At the AM05 level, Co2RhLa6(11-20) [P-31m] (slab thickness = 7.0 Å) shows a work function Φ of 1.77 eV. According to r2SCAN+D3(BJ)-ATM, ZrHf3S7Te [P3m1] (remark: doubtful) has a mean density of states in a window of roughly ±0.4 eV centred on EF of 0.162 states/eV per atom. According to GGA-PBEsol, Cu3Au2Pt2(010) [P-1] (slab thickness = 10.7 Å) has a surface energy of 1.56 J/m². At the HSE level, a neutral Cl vacancy (site 2 of 2) in MoO2Cl2 [Cc] (supercell of 30 atoms) (remark: doubtful) shows a calculated widest gap in the density of states around EF of 1.581 eV. At the PET-OMat-S (machine-learned potential) level, ZnCd4Se4S [P1] shows a mean atomic volume of 27.7 Å³/atom. At the HISS level, the (11-20) surface of Nb2WMoC4 [P3m1] (4.4 Å film) (remark: doubtful: it includes the strain energy of another functional's geometry) shows a surface energy of 3.36 J/m². At the GGA-PBEsol level, SnGeSi5C [I-4] shows an elastic stiffness coefficient c44 of 82.24 GPa, a largest normal-mode wavenumber at the simulation cell's Brillouin-zone center of 712.1 cm-1, an alloy formation enthalpy from the I-4 parent compounds Ge2Si5C and Sn2Si5C of -17.70 meV atom⁻¹, a Poisson's ratio (Hill) of 0.233, a longitudinal acoustic velocity (polycrystalline average) of 6.966 km/s and a polycrystalline transverse sound velocity of 4.108 km/s. According to r²SCAN, Se incorporated on the In sublattice in InN (1/24 substitution) has a substitution energy E_sub of 4.52 eV.